Relaxed structures from a DFT study of the reaction N2H4* + Br* → NH2NH* + HBr* on Mo(321) precovered with 6.3 Br per nm²

They can include metastable forms and reference structures, such as a clean host or a free molecule. Learned potentials proposed many of the starting structures, and made any amorphous part.

A slab (Br7Mo66), relaxed in rev-vdW-DF2 with the first 30 atoms held:
73
Lattice="9.9571 0 0 -1.9914 11.1768 0 0 0 25" pbc="T T F"
Mo 0 0 6
Mo 7.966 1.863 6
Mo 5.974 3.726 6
Mo 3.983 5.588 6
Mo 1.991 7.451 6
Mo 0 9.314 6
Mo 2.987 0.532 6.841
Mo 0.996 2.395 6.841
Mo 8.961 4.258 6.841
Mo 6.97 6.121 6.841
Mo 4.978 7.983 6.841
Mo 2.987 9.846 6.841
Mo 5.974 1.065 7.683
Mo 3.983 2.927 7.683
Mo 1.991 4.79 7.683
Mo 0 6.653 7.683
Mo 7.966 8.516 7.683
Mo 5.974 10.379 7.683
Mo 8.961 1.597 8.525
Mo 6.97 3.46 8.525
Mo 4.978 5.322 8.525
Mo 2.987 7.185 8.525
Mo 0.996 9.048 8.525
Mo -0.996 10.911 8.525
Mo 3.983 0.266 9.366
Mo 1.991 2.129 9.366
Mo 0 3.992 9.366
Mo 7.966 5.854 9.366
Mo 5.974 7.717 9.366
Mo 3.983 9.58 9.366
Mo 6.995 0.795 10.227
Mo 5.001 2.662 10.206
Mo 3.008 4.524 10.222
Mo 1.012 6.391 10.211
Mo -0.972 8.257 10.23
Mo 6.988 10.105 10.202
Mo 7.998 3.174 11.031
Mo 4.007 6.899 11.027
Mo 0.049 1.307 11.07
Mo 6.018 5.035 11.06
Mo 2.036 8.768 11.081
Mo 0.039 10.63 11.074
Mo 5.003 0.005 11.861
Mo 3.018 1.845 11.927
Mo 1.003 3.735 11.851
Mo -0.977 5.572 11.902
Mo 6.976 7.447 11.863
Mo 5.007 9.303 11.909
Mo 8.006 0.516 12.721
Mo 4.015 4.228 12.722
Mo 0.042 7.923 12.74
Mo 5.976 2.35 12.777
Mo 1.99 6.07 12.78
Mo 7.95 9.772 12.78
Mo 6.98 4.801 13.45
Mo 1.028 1.182 13.493
Mo 8.986 2.943 13.488
Mo 4.984 6.654 13.469
Mo 3.002 8.525 13.451
Mo 1.019 10.349 13.56
Mo 4.031 1.634 14.314
Mo 1.989 3.451 14.331
Mo 0.004 5.324 14.314
Mo 7.928 7.112 14.306
Mo 5.941 9.023 14.32
Mo 4.016 10.907 14.289
Br -1.111 10.456 15.233
Br 5.789 6.932 16.026
Br -0.172 3.27 16.052
Br 2.103 10.781 16.113
Br 3.585 3.2 16.365
Br -0.432 6.87 16.372
Br 5.589 10.62 16.364
